Interstitial H next to interstitial H in alpha-Al2O3 (R-3c) was studied in DFT-HSE06 (remark: a lower state of H_i–H_i(+3) may be missing; shallow levels aren't counted), where its most positive stable net charge equals 3 e.
Within DFT-HSE06, a substitutional fluorine impurity at the oxygen site adjacent to a germanium-site vacancy (F(O)–V(Ge)) in α-quartz germanium oxide (remark: a lower state of F_O–v_Ge(+2) may be missing; F_O–v_Ge can rearrange into a lower defect; shallow levels aren't counted) is found to have a most positive stable net charge of 2 e.
Within DFT-HSE06, an oxygen-site vacancy adjacent to a hydrogen interstitial (V(O)–H(i)) in hexagonal lanthanum(III) oxide (P-3m1) (remark: shallow levels aren't counted) is found to have a most positive stable net charge of 3 e and a lowest charge at which the defect is stable of -3 e.
A substitutional boron atom adjacent to a substitutional germanium atom (B(C)–Ge(C)) in diamond (carbon) was studied in DFT-HSE06 (remark: shallow levels aren't counted), where its most positive stable net charge equals 1 e and its lowest charge at which the defect is stable equals -1 e.
Within DFT-HSE06, a substitutional phosphorus impurity at the carbon site adjacent to a silicon-site vacancy (P(C)–V(Si)) in 4H-carborundum (remark: P_C–v_Si(0) can rearrange into a lower defect; P_C–v_Si can rearrange into a lower defect; shallow levels aren't counted) is found to have a most positive stable net charge of 0 e.
Within DFT-HSE06, a substitutional lanthanum impurity at the zirconium site adjacent to a substitutional scandium impurity at the hafnium site (La(Zr)–Sc(Hf)) in ordered Hf0.5Zr0.5O2 (Pc) (atomically ordered alloy) (remark: the host may rearrange around La_Zr–Sc_Hf(+2); shallow levels aren't counted) is found to have a most positive stable net charge of 2 e.
B on Ga's site next to S on As's site in zinc-blende GaAs (F-43m) was studied in DFT-HSE06 (remark: shallow levels aren't counted), where its most positive stable net charge equals 1 e and its lowest charge at which the defect is stable equals 0 e.
A substitutional boron impurity at the aluminum site adjacent to a substitutional yttrium impurity at the aluminum site (B(Al)–Y(Al)) in wurtzite aluminium nitride was studied in DFT-HSE06 (remark: shallow levels aren't counted), where its most positive stable net charge equals 1 e and its lowest charge at which the defect is stable equals -1 e.
Ti on Ga's site next to interstitial H in β-Ga2O3 (C2/m) was studied in DFT-HSE06 (remark: shallow levels aren't counted), where its most positive stable net charge equals 2 e and its lowest charge at which the defect is stable equals 1 e.
Within DFT-HSE06, a substitutional phosphorus atom adjacent to a substitutional sulfur atom (P(Si)–S(Si)) in diamond cubic elemental silicon (Fd-3m) (remark: shallow levels aren't counted) is found to have a most positive stable net charge of 1 e and a lowest charge at which the defect is stable of 0 e.
Within DFT-HSE06, Sc on Hf's site next to Sc on Hf's site in HfO2 (Pca21) (remark: the host may rearrange around Sc_Hf–Sc_Hf(+1); shallow levels aren't counted) is found to have a most positive stable net charge of 1 e.
A substitutional oxygen impurity at the fluorine site adjacent to a substitutional oxygen impurity at the fluorine site (O(F)–O(F)) in fluorite calcium difluoride was studied in DFT-HSE06 (remark: shallow levels aren't counted), where its most positive stable net charge equals 2 e and its lowest charge at which the defect is stable equals -2 e.